First-principles data

Task: estimate the r2SCAN result for CoNi$_{6}$Ga (#187).
Answer: shear modulus 94 GPa and Young's modulus 246 GPa

Q: What does r²SCAN+rVV10 give for Ti$_{2}$SeS$_{2}$ (#12)?
A: The energy of formation is -1.6 eV/atom.

Q: What does r²SCAN+rVV10 give for the (10-1) HgCdO$_{2}$ surface (#14)?
A: The ionization energy is 5.3 eV.

Q: What does r²SCAN+rVV10 give for HgBe3O4 (Cm)?
A: The energy of formation is -2.3 eV/atom.

Task: estimate the r²SCAN+rVV10 result for Hg2AsBr (I-42d).
Answer: net moment 0.0 μB/atom

Task: estimate the r2SCAN result for Mg$_{4}$Co$_{4}$MnAl$_{4}$Ge$_{3}$O$_{24}$ (#148).
Answer: shear modulus 137 GPa and Young's modulus 342 GPa

Q: What does r2SCAN give for Li4TaO4 (I4/m)?
A: The bulk modulus is 82 GPa.

Q: What does r2SCAN give for Ta$_{2}$RuAu (#129) (remark: the magnetic order is undecided)?
A: The net moment is 0.0 μB/atom.